Simulation summary

At the LDA against the same mixture relaxed again level, tetragonal YNbCo (P4/nmm) (compare: mixture) shows an energy in LDA above the mixture of its competing phases of -2 meV per atom.

At the LDA against the same mixture relaxed again level, tetragonal Co9Al (P4/m) (compare: mixture) shows an energy in LDA above the mixture of its competing phases of 49 meV per atom.

At the LDA against the same mixture relaxed again level, monoclinic Ba2CaRuSb3 (P21/m) (compare: mixture) shows an energy in LDA above the mixture of its competing phases of 99 meV per atom.

According to LDA against the same mixture relaxed again, rhombohedral Ti13Mn5Cu6O4 (R-3m) (compare: mixture) has an energy in LDA above the mixture of its competing phases of -47 meV per atom.

According to LDA against the same mixture relaxed again, CuNiF7 (P-1) (compare: mixture) has an energy in LDA above the mixture of its competing phases of 11 meV per atom.

According to LDA against the same mixture relaxed again, rock-salt NbC (Fm-3m) (compare: mixture) has an energy in LDA above the mixture of its competing phases of 7 meV per atom.

According to LDA against the same mixture relaxed again, Fr2NaInCl6 (Fm-3m) (compare: mixture) has an energy in LDA above the mixture of its competing phases of -25 meV per atom.

At the LDA against the same mixture relaxed again level, trigonal LiZn2ScS4 (P3m1) (compare: mixture) shows an energy in LDA above the mixture of its competing phases of 31 meV per atom.

At the LDA against the same mixture relaxed again level, HfW4C5 (R3m) (compare: mixture) shows an energy in LDA above the mixture of its competing phases of 88 meV per atom.

At the LDA against the same mixture relaxed again level, tetragonal Hf2MnIn (P4/mmm) (compare: mixture) shows an energy in LDA above the mixture of its competing phases of 20 meV per atom.

At the LDA against the same mixture relaxed again level, tetragonal Hf2Ti2Pd (I4/mmm) (compare: mixture) shows an energy in LDA above the mixture of its competing phases of 34 meV per atom.

At the LDA against the same mixture relaxed again level, monoclinic Fe(SCN)2 (C2/m) (compare: mixture) shows an energy in LDA above the mixture of its competing phases of 413 meV per atom.

At the LDA against the same mixture relaxed again level, monoclinic Ag4PtSe3 (P21/c) (compare: mixture) shows an energy in LDA above the mixture of its competing phases of 81 meV per atom.

According to LDA against the same mixture relaxed again, orthorhombic Li2Ca9Ni2Pd5N4 (Pmm2) (compare: mixture) has an energy in LDA above the mixture of its competing phases of 78 meV per atom.